Task: estimate the RPBE//r2SCAN+rVV10 result for a neutral Cd atom on Ga's site in GaP(110) surface without adsorbates (1.25 nm² simulation cell) (remark: r2SCAN+rVV10 missed its lab check).
Answer: E(top layer) − E(layer 6) -0.47 eV, segregation energy from the sixth atomic layer to the second atomic layer, negative if favourable -0.27 eV, total-energy difference E_3rd layer − E_6th layer -0.04 eV and segregation energy from the sixth to the fourth atomic layer, negative if favourable -0.01 eV

Task: estimate the r2SCAN on HSE06 geometries result for B on N's site next to N on B's site in h-BN in P63/mmc (at the measured lattice, charge +1, spin 1/2, about Cs symmetry, nucleus: B with 3 N at 1.44 to 1.54 Å, 1.54 Å from the atom with the most spin).
Answer: CQ(¹¹B) 3.22 MHz and integrated spin magnetization in the atom's Voronoi volume -0.001 electrons

Task: estimate the optB88-vdW//rev-vdW-DF2 result for the reaction Ru(dmpd)2* → Ru(dmpd)* + dmpd* on Ru(0001) precovered with 5.0 H per nm² (1.59 nm² cell, dmpd: 2,4-dimethylpentadienyl) (remark: the same calculation in rev-vdW-DF2 missed its lab check on clean surfaces' barriers; the barrier may be far too high, as the path may not begin at the reactant's lowest pose; the search may have missed a lower arrangement of the layer; DFT didn't follow the whole path; the saddle is mainly another motion than the bond's breaking).
Answer: reaction barrier measured from the adsorbed reactant 0.85 eV

Task: estimate the HSE06+D3(BJ)//r2SCAN+rVV10 result for a single In adatom on Si(111), with one Cl on each top Si atom (remark: the same calculation in r2SCAN+rVV10 missed its lab check on metal adatoms; the program warned about an electronic state; may depend on the cell and k-mesh).
Answer: adatom adsorption energy, E_ads = E(slab+atom) − E(slab) − E(atom) -1.608 eV

Task: estimate the r²SCAN result for a defect pair of a N-for-O substitution and a Ta-for-Sn substitution in tetragonal rutile SnO2 (charge 0, Cs symmetry, atom: the defect's N, with 1 Ta and 2 Sn as neighbours).
Answer: highest local vibrational mode (LVM) frequency with only this atom allowed to move 850 1/cm, single-atom vibrational frequency along the axis of intermediate stiffness with all other atoms frozen 605 1/cm and Einstein-oscillator wavenumber ν̃_E for one atom vibrating along its axis of smallest force constant in an otherwise rigid lattice 352 1/cm

Q: What does PBE0-D3(BJ)/SMD//B3LYP-D4 give for the aqueous reaction HCl + TiF3(NH2) → NH3 + TiF3Cl (undissociated molecules at 1 mol/L in pure water, no explicit solvent) (remark: checked against only a few measurements)?
A: The ΔG_rxn at 25 °C is -54.8 kJ/mol.

Task: estimate the r²SCAN result for heavily germanium-doped BAs (F-43m, 1.1×10²¹ dopant atoms/cm³ on 3.12% of the arsenic sites) (periodic dopants in charge state q = 0, undoped lattice parameters from r2SCAN) (remark: the same calculation in HSE06 missed its lab check).
Answer: rigid-band optical mass change on switching on spin-orbit coupling (undoped host at the same hole concentration) 10 %

Q: What does HSE06 ΔSCF give for an O atom (bonded to 2 Ga at 1.82 to 1.97 Å and 1 Al at 1.84 Å; 1.8 Å from the defect's centre; 0.3 Å into the amorphous Al2O3 from the interface) at a Ga dangling bond (backed by two As and one O) (charge +1; 0.9 Å into the GaAs from the interface) in a stack of Al2O3 on the Ga-terminated (001) face of GaAs (remark: atoms' shifts narrowly missed their lab check; one small model of the interface)?
A: The oxygen 1s binding energy minus its average over the interior of the amorphous Al2O3 lacking the defect is -0.37 eV.

Q: What does GGA-PBEsol give for the band of the twist of NH2 bonded to Hf and Si (the lower in wavenumber of 2 such; one mode per cell) at the reacting site after the step N-HfCl(NH2)2* + NH3 → N-Hf(NH2)3* + HCl (earlier: HfCl4 binds at N-H and loses Cl as HCl, then NH3 replaces the grafted group's Cl with NH2, releasing HCl (twice)) on β-Si3N4(0001) covered with NH2 (6.0 nm⁻²) and NH (6.0 nm⁻²) (slab model with a cell area of 1.5 nm²) (remark: such values missed their lab check in r2SCAN+rVV10; the product may have lower forms)?
A: The band position (harmonic approximation) is 908 1/cm.

Q: What does PBEsol ΔSCF on HSE06 geometries give for a Zr atom (bonded to 5 O at 1.94 to 2.24 Å and 1 Si at 2.88 Å; 2.0 Å from the defect's centre; 1.3 Å into the amorphous ZrO2 from the interface) at an O vacancy (charge 0; 0.3 Å into the amorphous ZrO2 from the interface) in a stack of amorphous ZrO2 on amorphous SiO2 (remark: atoms' shifts narrowly missed their lab check; one small model of the interface)?
A: The Zr 3d chemical shift relative to the same atom in the absence of the defect is -0.25 eV, the Zr 3d core-level shift in the initial-state approximation, with respect to the same atom in the absence of the defect is 0.01 eV and the final-state contribution to the Zr 3d core-level shift relative to the same atom without the defect is -0.26 eV.

Q: What does PBEsol ΔSCF on r2SCAN+rVV10 geometries give for a C atom (in C11H24N3Zr; bonded to H, 2 C and Zr; one of 5 alike) of reacted ZrCp(NMe2)3 (turned into C11H24N3Zr (with H from the slab, on O)) on hydroxylated (001) face of anatase-phase TiO2 bearing 4.7 terminal OH groups per square nanometer (0.78 nm⁻² coverage) (remark: its lab check passed, but had no case like this; the real surface's full reconstruction is left out; other products may be lower)?
A: The C 1s core-level binding energy (CLBE, from the surface's pre-adsorption vacuum level, aligned to one measured peak) is 289.76 eV.

Task: estimate the r2SCAN on HSE06 geometries result for Cl on O's site next to interstitial O in α-Al2O3 in R-3c (charge 0, spin 1/2, about C1 symmetry, nucleus: O with 3 Al at 1.81 to 1.98 Å and 1 O at 1.86 Å, part of the defect, 1.86 Å from the atom with the most spin) (remark: this charge is never the stable one; in a test radical the isotropic part was over 25% off the all-electron value).
Answer: ¹⁷O Fermi contact term -91.9 MHz and axial component of the ¹⁷O hyperfine tensor, (A∥ − A_iso)/2 -80.7 MHz